Computed values

crystal	system	method	remark	theoretical mean energy of the second-lowest impurity band in the gap (above the valence band edge) [eV]	theoretical bottom of the second-lowest impurity band in the gap (above the valence band edge) [eV]	theoretical top of the second-lowest impurity band in the gap (above the valence band edge) [eV]	filling of the second-lowest impurity band in the gap [%]	share on Se of the second-lowest impurity band in the gap [%]	share on Se's neighbors of the second-lowest impurity band in the gap [%]
Se-doped InGaZnO$_{4}$ (R3m, 6.25% of O sites substituted, 3.1×10²¹ cm⁻³)	crystal with Ga and Zn in separate layers, periodic array of neutral dopants, site beside 1 Ga and 3 Zn, at the undoped r2SCAN lattice, site symmetry 3m, no spin-orbit coupling	HSE06 on r²SCAN geometries	not checked against measurements; another form is close in energy, and other methods may prefer it; the valence band edge is ill-defined	0.52	0.43	0.99	100	34	17